First-principles data

Cs2CeI5Br [Cm] / SOGGA (remark: doubtful) / hole mass (harmonic mean over directions) 0.943 m_e
LiCrSe2 [R-3m] / GGA-PBEsol (remark: doubtful) / hole mass (harmonic mean over directions) 1.605 m_e
B5P2AsSb2 [Imm2] / GGA-PBEsol / hole mass (harmonic mean over directions) 0.240 m_e / shear modulus (Hill average) 115.3 GPa / Young's modulus (Hill average) 268.5 GPa / Poisson's ratio (Hill average) 0.165 / Vickers hardness (empirical estimate) 17.41 GPa
InAlSe3 [Cc] / GGA-PBEsol / hole mass (harmonic mean over directions) 0.341 m_e / shear modulus (Hill average) 16.25 GPa / Young's modulus (Hill average) 41.01 GPa / highest zone-centre vibration of the computed cell 389.0 cm⁻¹ / Poisson's ratio (Hill average) 0.262 / longitudinal speed of sound in a polycrystal 3.259 km/s
Cs2TiF4Cl2 [C2/m] / r²SCAN (remark: doubtful) / hole mass (harmonic mean over directions) 3.839 m_e
Ba2HfZrSn4O14 [C2] / WC / hole mass (harmonic mean over directions) 1.978 m_e
Mg3S2Se [Cm] / GGA-PBEsol / hole mass (harmonic mean over directions) 0.637 m_e
layered perovskite Sr2Nb2O7 [Cmc21] / SOGGA11 / hole mass (harmonic mean over directions) 2.092 m_e
SnGeSSe [P21/m] / MS2 / hole mass (harmonic mean over directions) 0.323 m_e
Zn2SeTe [I-42d] / r²SCAN / hole mass (harmonic mean over directions) 0.298 m_e
BaAg2SiSe2Te2 [C2] / r2SCAN+rVV10+SOC / hole mass (harmonic mean over directions) 0.383 m_e
InAlGaAs2Sb [P1] / r²SCAN / hole mass (harmonic mean over directions) 0.129 m_e / shear modulus (Hill average) 35.50 GPa / Young's modulus (Hill average) 89.28 GPa / energy of mixing from InAl2As2Sb and InGa2As2Sb in the Cm structure 1.710 meV/atom / Poisson's ratio (Hill average) 0.258 / Vickers hardness (empirical estimate) 5.360 GPa
Mg2AgAlS4 [I-42m] / r²SCAN / hole mass (harmonic mean over directions) 1.766 m_e
Ba2ZrMnO6 [Fm-3m] / r²SCAN (remark: not the ground state; doubtful) / hole mass (harmonic mean over directions) 1.229 m_e
Zr4Rh4SbAs3 [P-43m] / LDA / hole mass (harmonic mean over directions) 0.378 m_e
InBiS [C2/m] / optB88-vdW / hole mass (harmonic mean over directions) 0.198 m_e
AlGaSi2O6 [P31m] / r²SCAN / hole mass (harmonic mean over directions) 0.729 m_e / energy of mixing from GaSiO3 and AlSiO3 in the P-31m structure -21.68 meV/atom
WSSe [Pm], sheet, 1 layer / TASK / hole mass (harmonic mean over directions) 0.392 m_e
In3GaTeSeS2 [Pm] / LDA / hole mass (harmonic mean over directions) 0.359 m_e
LaCuO3 [Ama2] / GGA-PBEsol (remark: doubtful: two programs disagree under PBEsol) / hole mass (harmonic mean over directions) 2.816 m_e
BaCaB4F16 [C2/m] / LDA (remark: doubtful) / hole mass (harmonic mean over directions) 3.422 m_e
GeC [P42/mnm] / GFN1-xTB (tight binding) / hole mass (harmonic mean over directions) 0.606 m_e / shear modulus (Hill average) 89.23 GPa / Young's modulus (Hill average) 223.9 GPa / elastic constant C11 258.4 GPa / elastic constant C12 97.41 GPa / elastic constant C13 83.61 GPa
Al4AsPSb2 [C2] / rSCAN / hole mass (harmonic mean over directions) 0.297 m_e
WMoS3Se [C2/m] / LDA / hole mass (harmonic mean over directions) 0.792 m_e